O vacancy near the interface of SiO2 on Si3N4 (model 2), distance to interface 1 = 0.6 Å, in a-SiO2, Si coordination number 2 | HSE (remark: one site in one model; this method missed its lab check) | vertical trap level E_T − E_V(a-Si3N4) for charge 0 → -1: 4.73 eV | relaxation energy after the vertical transition from charge 0 to -1: 1.32 eV | vertical trap level E_T − E_V(a-Si3N4) for charge -1 → 0: 2.04 eV | relaxation energy after the vertical transition from charge -1 to 0: 1.37 eV | mass-weighted distortion ΔQ (0/-1): 3.4 amu^½ Å